Computed values

Task: estimate the HSE06@PBE result for a two-dimensional (2D) nanosheet of BiSbSeTe$_2$ (R3m) (1L) (remark: doubtful).
Answer: electron affinity 4.2 eV

Task: estimate the PET-OMAD-S (machine-learned potential) result for GaInAlN$_3$ (gallium indium aluminum nitride) (C2/m).
Answer: formation enthalpy -0.4 eV atom⁻¹

Q: What does DFT (PBEsol) give for Pb$_4$SnSe$_5$ (lead tin selenide) (I4/mmm)?
A: The incompressibility is 54 GPa.

Task: estimate the DFT (PBEsol) result for the (11-20) surface plane of AgIn intermetallic (P-6m2) (11.1 Å slab).
Answer: density of states within about 0.2 eV of the Fermi energy 0.381 states/eV per atom

Q: What does PBE+D3 give for Cl substituting for Se (site 2 of 8) in InGa5Al2Se8 (P3m1) (4.17% Cl) (remark: doubtful)?
A: The net μ$_{spin}$ per cell is 0.408 Bohr magnetons and the largest on-site spin moment is 0.060 Bohr magnetons.

Q: What does DFT (PBEsol) give for the (11-20) surface of PtCoO2 (R-3m) (5.6 Å film)?
A: The density of states within about 0.2 eV of the Fermi energy is 0.644 states/eV per atom.

Q: What does DFT (PBE) give for a (100)-oriented tetragonal rutile vanadium dioxide surface (9.2 Å slab)?
A: The work function is 5.8 eV.
In experiments on VO2 (P21/c), the work function is 4.81 eV.

Task: estimate the DFT (PBEsol) result for zinc-blende cadmium telluride.
Answer: a-axis lattice constant 6.470 angstrom, ρ$_{calc}$ 5.886 g/cm^3, average nearest-neighbor distance 2.802 angstrom and smallest interatomic separation 2.802 angstrom
In the lab, it shows a = 6.477 Å (sphalerite, 298 K) and a density of 5.851 g/cm³ (single crystal).